With r²SCANh, we obtain for trigonal Hf2SnS4Se2 in P3m1 (+0.75% biaxial strain in the (0001) plane) a calculated band gap of 1.48 eV.